Simulation summary

According to r²SCAN+rVV10 + harmonic transition-state theory on rescaled rev-vdW-DF2 geometries and vibrations, inward diffusion of H at the Ru/Si-terminated CsCl-type RuSi(110) surface (1.4 H atoms/nm², from its most stable site on the surface to that up to 2.15 Å deep, no tunneling) (remark: not checked against measurements) has a log₁₀(k/s⁻¹) at 200 °C of 0.6, a log₁₀(k/s⁻¹) at 300 °C of 2.8 and a log₁₀(k/s⁻¹) at 400 °C of 4.4. At the r2SCAN level, vacancy-compensated antipolar Pbca-ZrO2 (12.5 cation% Gd, 6.25 cation% Ce, 3.12% of O sites vacant) (unstressed, disorder represented by a single Zr26Gd4Ce2O62 quasirandom cell) (remark: not checked against measurements; the antipolar phase is strongly distorted) shows a ΔE vs. monoclinic (P2_1/c) of 7.5 meV per formula unit.